DFT results

When LuSc2F9 in Cmmm is calculated with PBE, the mean atomic volume is 18 Å³/atom.